Na_Ru in a-Ru₅₀Ta₅₀, mean over sites by PBEsol on r²SCAN geometries (remark: not checked against measurements; a learned potential made the glass; only 1 site gave a value; sites were chosen for an easy hop of the host's atom) -> binding energy with an adjacent ruthenium vacancy, positive when binding is favorable 0.33 eV, ΔE‡ for the hop into a neighboring Ru vacancy 0.13 eV
gas-phase reaction MgCp(OH) → MgCp + OH by a collision-limit estimate on r²SCAN-D4//PBE0-D3(BJ) (remark: not checked against measurements) -> log₁₀ of the upper-bound high-pressure-limit rate coefficient in s⁻¹ at 200 °C -31.8, log₁₀ of the upper-bound high-pressure-limit rate coefficient in s⁻¹ at 300 °C -23.4, log₁₀ of the upper-bound high-pressure-limit rate coefficient in s⁻¹ at 400 °C -17.5
zinc-blende-type ZnO alloyed with Cd at a cation fraction of 4.17%, stress-free, one quasi-random Zn46Cd2O48 cell by DFT-LDA (remark: not checked against measurements) -> cell length a 4.510 Å
Ru in P6₃/mmc, 2D triangular Ru_6 cluster adsorbed on the (0001) facet, unreconstructed, one layer high on the crystal's own sites, 6×6 cell, bounded by A steps (square microfacets) by DFT (PBEsol) -> vacuum work function 4.78 eV
heavily doped GaAs (F-43m) with 3.12% substitution of Ga by Cd ([Cd] = 6.9×10²⁰ cm⁻³), periodic array of neutral dopants, at the undoped r2SCAN lattice, no spin-orbit coupling by TASK on r²SCAN geometries (remark: the same calculation in HSE06 missed its lab check) -> calculated ΔEg on doping (host-like band edges) -0.071 eV
AlCl3 adsorbed on bare Cu(110), coverage 0.93 per nm², intact by vdW-DF2 (remark: the same calculation in r2SCAN+rVV10 missed its lab check; counts from the monomer, though the vapour can be largely dimers) -> adsorption energy (negative if bound) -1.09 eV
reduced-density amorphous InGaZnO₄ (ρ = 5.53 g cm⁻³), O atom (neighbours Ga at 1.82 Å (which has 4 O), In at 2.04 Å (5 O), In at 2.26 Å (4 O); 3.21 Å from the defect) at an O vacancy (charge 0; the missing O was bonded to 2 In and 1 Ga; nearest metals In at 1.9 Å, In at 2.0 Å, Ga at 2.9 Å, Zn at 3.9 Å and Zn at 4.0 Å) by LAK ΔSCF on r²SCAN geometries (remark: not checked against measurements; a learned potential made the glass) -> O 1s binding energy relative to the average for oxygen in the defect-free film -0.59 eV
pristine (010) facet of Pnma NiSi (smallest lattice constant b), F atom (bonded to Si of the surface) of reacted SiMe3F (split into C3H9Si (on Si) and F (on Si)), coverage 0.89 per nm² by r²SCAN on r²SCAN+rVV10 geometries (remark: the thin slab distorts; the surface is metastable, as it has a lower form; other products may be lower) -> ground-state Bader charge of F -0.88 e, final-state partial charge on F from Bader analysis, including the charge of the core hole -0.09 e, number of electrons gained by the adsorbate on core-hole formation from Bader analysis, which overestimates the charge transfer 0.35
gaseous SnH2(NH2)2, name: diamidodihydridotin by binary-encounter-Bethe (BEB) theory on Hartree-Fock orbitals with an ωB97M-V threshold (remark: not checked against measurements) -> electron collisional ionisation rate coefficient in a Maxwellian plasma with kT_e = 2 eV 2.8e-16 m³/s, electron collisional ionisation rate coefficient in a Maxwellian plasma with kT_e = 3 eV 2.2e-15 m³/s, electron collisional ionisation rate coefficient in a Maxwellian plasma with kT_e = 5 eV 1.4e-14 m³/s, electron collisional ionisation rate coefficient in a Maxwellian plasma with kT_e = 10 eV 7e-14 m³/s
tetragonal P42/nmc phase of HfO₂ with Sn on 3.12% of the cation sublattice and charge-uncompensated vacancies on 1.56% of the O sublattice, stress-free, one quasi-random Hf31SnO63 cell by DFT (PBEsol) (remark: not checked against measurements) -> shortest axis of the pseudocubic unit cell 5.052 Å, intermediate pseudocubic lattice parameter 5.052 Å, longest pseudocubic lattice parameter 5.178 Å
Br_Si in δ-Ni₂Si(100) (Ni termination, depth 0.6 Å), axes b < a < c, Br relaxes off the site by rev-vdW-DF2 (remark: this method missed its lab check on pure metals; the clean slab may be magnetic) -> formation energy of substitutional Br on the Si site relative to HBr(g) − 1/2 H₂(g) and Si(s) 0.20 eV
Σ83 (119)[1-10] symmetric tilt grain boundary in rock-salt HfN by DFT (PBEsol) (remark: not checked against measurements; may depend on the cell's size) -> grain boundary energy per unit area 2.246 J/m2
(Al, Mo) co-doped rutile TiO₂ with 2 Al and 1 Mo on Ti sites in 8 formula units, lowest arrangement found, stress-free, space group Imm2 by DFT-LDA (remark: not checked against measurements) -> calculated band gap 1.58 eV
Al₄W in Cm by rev-vdW-DF2 -> ΔHf -0.15 eV atom⁻¹
chlorine substituting for oxygen in amorphous indium gallium zinc oxide (In:Ga:Zn = 4:2:3), at an O site originally bonded to Ga at 1.82 Å, Zn at 1.97 Å, Zn at 2.02 Å, In at 2.26 Å by HISS (remark: a learned potential made the glass; not checked against measurements; one site in one model; includes a lasting rearrangement of the glass) -> reaction energy ΔE for V_O (charge 0) + ½Cl₂ → filled site (charge +1) with EF at the conduction band minimum (negative if favourable) -1.76 eV, reaction energy ΔE for V_O (charge +2) + ½Cl₂ → filled site (charge +1) with EF at the conduction band minimum (negative if favourable) -1.89 eV
Cl-loss channel forming SiI₃⁻ in DEA to gaseous SiClI₃ by PBE0-D3(BJ)//ωB97X-D3(BJ) (remark: not checked against measurements) -> thermochemical threshold at 0 K 1.06 eV
gas-phase dissociative ionization e⁻ + iPrNH2 → CH3CH(CH2)NH2⁺ (rearranged) + H + 2 e⁻, parent molecule: isopropylamine by B2GP-PLYP-D3(BJ)//ωB97X-D3(BJ) (remark: this method's mean absolute error is over its lab check's limit) -> thermochemical threshold at 0 K 8.96 eV
process e⁻ + GaH(OH) → GaH + OH⁻ (dissociative attachment, gas phase) by CCSD(T)//ωB97X-D3(BJ) (remark: not checked against measurements) -> thermochemical threshold at 0 K 1.14 eV
Ti(0001)-supported Ta4 cluster, unreacted with the surface by r²SCAN+rVV10 (remark: this method missed its lab check; the slab's magnetism may be an artefact) -> energy of the heaped or upright form less the flat-lying form 1.97 eV
amorphous SiO₂ with 4.1 OH per 100 Å² of surface, reaction Mo(cht)(CO)3 → Mo(cht)(CO)2* + CO (Mo(cht)(CO)3 = tricarbonyl(cycloheptatriene)molybdenum) at a full inhibitor layer of acetic acid (bound by AcOH + OH* → C2H3O2* + H2O; 3.4 per nm²), less one molecule per cell,, 1.45 nm² cell by optB88-vdW//r²SCAN+rVV10 (remark: not checked against measurements; one patch of a glass that a learned potential made; the slab has a lower form) -> ΔE_rxn (separated reactants → separated products) 0.94 eV
gas-phase dissociative electron attachment e⁻ + AlMe(NHtBu) → Al(NHtBu) + CH3⁻ by CCSD(T)//ωB97X-D3(BJ) (remark: not checked against measurements) -> thermochemical threshold at 0 K 1.59 eV
[FeI(H₂O)₅]²⁺(aq), octahedral, sextet by ωB97M-V/SMD//B3LYP-D4 with 12 explicit outer waters -> total intrinsic atomic orbital (IAO) charge on the outer waters 0.78 e
ferroelectric orthorhombic HfO₂, H interstitial, net spin 1 μB at charge 0 and 0 μB at charge -1, in a metastable form at charge 0 by HSE06 hybrid DFT (remark: one charge is never the lowest (negative U); such values missed their lab check) -> E_rel (q = 0, from the q = -1 geometry) 1.83 eV, Huang–Rhys factor for lattice relaxation after the charge-state change -1 → 0, evaluated in charge state 0 68, ħΩ (charge 0, 0/-1 configuration coordinate) 24 meV, E_rel (q = -1, from the q = 0 geometry) 2.49 eV, Huang–Rhys factor for lattice relaxation after the charge-state change 0 → -1, evaluated in charge state -1 75, ħΩ (charge -1, 0/-1 configuration coordinate) 31 meV
heavily doped GaAs (F-43m) with 3.7% substitution of As by C ([C] = 8.1×10²⁰ cm⁻³), periodic array of neutral dopants, at the undoped r2SCAN lattice, no spin-orbit coupling by LAK on r²SCAN geometries (remark: not checked against measurements) -> number of free holes contributed by each dopant atom 1